## Si(111) with CH3 chemisorbed on all top-layer Si atoms, one per atom, Ru atom (in HO2Ru; bonded to H and 2 O, and to C of the surface) of reacted RuO4 (split into HORu (with H from the slab, on C) and 3 × O (on Si)), 0.87 nm⁻² coverage
PBEsol ΔSCF on r2SCAN+rVV10 geometries results
remark: not checked against measurements; other products may be lower; less sure, as electrons probably drifted into a level that the hole pulls down; less sure for a transition metal in a compound
ruthenium 3d5/2 core-electron binding energy shift (ΔCEBE) from Ru bonded to 4 O in gaseous RuO4: -9.95 eV

## amorphous Si3N4 (NH2: 4.3 nm⁻², NH: 4.3 nm⁻²), Ru atom (in a molecule with no bond to the surface; bonded to 10 C) of intact adsorbed Ru(EtCp)2, 0.86 nm⁻² coverage
PBEsol ΔSCF on r2SCAN+rVV10 geometries results
remark: not checked against measurements; one small patch, and a learned potential made the glass; the surface is metastable, as it has a lower form; less sure for a transition metal in a compound
core-level Ru 3d5/2 binding-energy shift (relative to Ru bonded to 10 C in gaseous Ru(EtCp)2): -0.91 eV